First-principles data

| crystal | case | functional | remark | result |
|---|---|---|---|---|
| wurtzite GaN with Ca on 8.33% of the cation sites and Si on 8.33% of the cation sites | (0001) film at +2% biaxial strain, one quasi-random Ga40Ca4Si4N48 cell, lowest unconstrained path found for polarization reversal in 48 formula units | r2SCAN+rVV10 | not checked against measurements | polarization switching barrier 88.4 meV per formula unit |
| Sr-doped polar orthorhombic Hf0.75Zr0.25O2 (Pca2₁) with Sr on 6.25% of cation sites and charge-compensating vacancies on 3.12% of O sites | 0 GPa, one Hf23Zr7Sr2O62 quasirandom supercell, spatially uniform +P to −P switching, cross-plane oxygen motion through Pbcm | r2SCAN+rVV10 | not checked against measurements | polarization switching barrier 135.1 meV per formula unit; total energy change on polarization reversal with the dopant configuration frozen -3.5 meV per formula unit; spontaneous polarisation along c, taken as half the switched charge 62.4 μC cm⁻² |